{"formula": "Rb₂InScS₄", "sg": "P3̄m1, trigonal", "xc": "r²SCAN", "electron effective mass m* [mₑ]": 0.96}
{"formula": "Ni₂NbPO₇", "sg": "Cm, monoclinic", "xc": "HSE", "remark": "not the ground state", "atomic volume [Å³ per atom]": 12}